First-principles data

formula, symmetry, theory, remark, net magnetization [μ_B/atom]
KNiAu3(CN)6, P312, r2SCAN, the magnetic order is undecided, 0.12
Li3Al, Fm-3m, PBE, -, 0.00
NpCoB4, Cmmm, r2SCAN, -, 0.00
BaRh5Sb3, Cmcm, r2SCAN, -, 0.00
HfMnAs, Pnma, r2SCAN, -, 0.00
Eu2PF2, P-3m1, PBE, -, 2.60
YCuGe, P63/mmc, r2SCAN, -, 0.00
Rb4Pb2Hf3O7, P-1, r2SCAN, -, 0.00
BaNi2ThO6, Fm-3m, r2SCAN+U, -, 0.20
CaSmNiFeO6, Pc, r2SCAN+U, 4f moments left out, 0.50
BaTi(BO3)2, R-3c, r2SCAN+rVV10, -, 0.00
MgZnSi2O6, C2/c, r2SCAN, -, 0.00
LiSrTaO4, P4/nmm, r2SCAN, -, 0.00
ScTiSi, Pnma, PBE, -, 0.31
Tl3BrF2, Cmcm, PBEsol, -, 0.00
CrWO3F, C2, r2SCAN+U, -, 0.00